First-principles data

* Lu (P63/mmc), (0001) surface, 16.1 Å film: PBE density of states within about 0.2 eV of the Fermi level 1.998 states/eV per atom
* MoTiTe4 (C2/m), sheet, N = 2 layers: LDA density of states within about 0.2 eV of the Fermi level 0.688 states/eV per atom
* TiS2 (P-3m1), sheet, 5 layers: PBE+D3(BJ) density of states within about 0.2 eV of the Fermi level 0.166 states/eV per atom
* Fe (iron) (Fm-3m), (111) facet, thickness t = 21.6 Å: LDA (remark: doubtful) density of states within about 0.2 eV of the Fermi level 1.798 states/eV per atom